Relaxed structures from a DFT study of Y on Al's site next to a vacancy of N in AlN (P63mc)

They can include metastable forms, forms that only their symmetry keeps from distorting, and reference structures, such as a clean host or a free molecule. Many lattices were held, and may come from another functional. Learned potentials proposed many of the starting structures, and made any amorphous part.

A supercell with the defect (79 Al, 79 N and 1 Y atoms, charge +3), relaxed in r2SCAN:
159
Lattice="-12.4285 0 0 6.2142 -5.3817 9.9579 -1.5536 13.4542 0" pbc="T T T"
Al -6.203 7.178 0.002
Al -3.118 7.18 0.002
Al -10.876 9.871 -0.001
Al -7.762 9.878 0.018
Al -4.662 9.869 0.015
Al -1.557 9.876 0.01
Al -6.212 12.555 0.012
N -9.213 7.223 1.843
N -0.107 7.221 1.844
N -10.874 -0.905 1.898
N -7.759 -0.937 1.905
N -4.659 -0.89 1.923
N -1.565 -0.931 1.906
N -9.313 1.743 1.88
N -0.007 1.745 1.882
N -6.221 1.8 1.914
N -3.102 1.803 1.914
N -7.778 4.499 1.885
N -4.661 4.508 1.882
N -1.544 4.5 1.885
N -6.193 7.177 1.896
N -3.129 7.181 1.895
N -10.877 9.85 1.894
N -7.759 9.876 1.917
N -4.664 9.867 1.916
N -1.557 9.872 1.902
Y -10.875 5.942 2.265
Al -7.729 0.815 2.48
Al -1.594 0.818 2.482
Al -10.874 0.859 2.501
Al -4.66 0.89 2.508
Al -6.157 3.596 2.48
Al -3.164 3.597 2.481
Al -7.718 6.317 2.503
Al -4.66 6.3 2.498
Al -1.604 6.319 2.504
Al -9.315 8.984 2.491
Al -6.211 8.97 2.491
Al -3.107 8.977 2.49
Al -0.01 8.982 2.494
Al -10.881 11.636 2.486
Al -7.751 11.65 2.512
Al -4.674 11.645 2.511
Al -1.551 11.646 2.49
Al -8.903 3.311 2.65
Al -0.417 3.313 2.65
N -9.324 -1.803 4.384
N -6.206 -1.788 4.438
N -3.116 -1.787 4.437
N 0.003 -1.799 4.387
N -7.778 0.907 4.377
N -4.66 0.897 4.43
N -1.544 0.908 4.378
N 1.554 0.89 4.39
N -9.332 3.588 4.387
N -6.226 3.598 4.373
N -3.094 3.598 4.374
N 0.01 3.587 4.388
N -7.769 6.283 4.387
N -4.659 6.279 4.39
N -1.553 6.283 4.387
N -9.327 8.959 4.386
N -6.214 8.963 4.39
N -3.103 8.966 4.388
N 0.001 8.961 4.389
N 1.552 6.243 4.458
Al -7.787 -0.902 4.967
Al -4.661 -0.894 5.016
Al -1.535 -0.901 4.968
Al 1.554 -0.918 4.98
Al -9.337 1.755 5.017
Al -6.226 1.805 4.974
Al -3.096 1.806 4.976
Al 0.015 1.755 5.018
Al -7.749 4.522 5.013
Al -4.66 4.498 4.98
Al -1.573 4.523 5.014
Al -9.328 7.175 4.993
Al -6.209 7.178 4.988
Al -3.109 7.182 4.988
Al 0.003 7.179 4.996
Al -7.772 9.842 4.969
Al -4.657 9.844 4.968
Al -1.551 9.858 4.98
Al 1.551 9.856 4.98
Al 1.552 4.48 5.058
N -6.223 -3.622 6.868
N -3.099 -3.622 6.869
N 0.001 -3.591 6.883
N 3.106 -3.591 6.883
N -7.797 -0.887 6.861
N -1.525 -0.888 6.862
N 1.554 -0.893 6.878
N -6.233 1.814 6.874
N -3.089 1.815 6.876
N 0.005 1.8 6.885
N 3.102 1.8 6.884
N -7.781 4.489 6.882
N -4.66 4.483 6.867
N -1.539 4.489 6.883
N 1.552 4.464 6.913
N -9.324 7.166 6.889
N -6.216 7.164 6.881
N -3.102 7.162 6.882
N -0.002 7.176 6.89
N -4.661 -0.89 7.067
Al -6.315 -1.855 7.392
Al -3.007 -1.856 7.392
Al -4.661 1.011 7.426
Al 0.019 -1.803 7.466
Al 3.088 -1.803 7.466
Al -7.782 0.899 7.462
Al -1.539 0.899 7.463
Al 1.554 0.894 7.479
Al -6.222 3.617 7.466
Al -3.098 3.619 7.468
Al -0.003 3.586 7.504
Al 3.108 3.587 7.502
Al -7.773 6.285 7.482
Al -4.659 6.278 7.471
Al -1.546 6.285 7.485
Al 1.548 6.278 7.478
Al -6.215 8.949 7.462
Al -3.091 8.945 7.469
Al 3.09 8.947 7.472
Al 0 8.964 7.476
Al -4.661 -0.921 9.164
N -6.243 -1.816 9.332
N -3.079 -1.816 9.333
N 4.648 0.891 9.35
N -6.217 3.608 9.349
N -4.661 -4.485 9.366
N -1.549 -4.494 9.375
N 1.554 -4.485 9.382
N 4.655 -4.492 9.377
N 0 -1.796 9.372
N 3.108 -1.795 9.372
N -4.66 0.908 9.418
N -1.54 0.891 9.351
N 1.554 0.898 9.365
N -3.102 3.61 9.354
N -0.004 3.586 9.388
N 3.108 3.588 9.385
N -7.77 6.281 9.375
N -4.66 6.279 9.369
N -1.547 6.279 9.378
N 1.548 6.274 9.376
Al -6.217 -3.61 9.929
Al -3.105 -3.611 9.927
Al -1.546 -0.891 9.924
Al 1.554 -0.889 9.936
Al 4.653 -0.891 9.925
Al -6.272 1.838 9.92
Al -3.049 1.838 9.919
Al 0.004 -3.594 9.952
Al 3.104 -3.593 9.953
Al -6.214 7.166 9.956
Al -3.102 7.159 9.955
Al 3.099 7.159 9.956
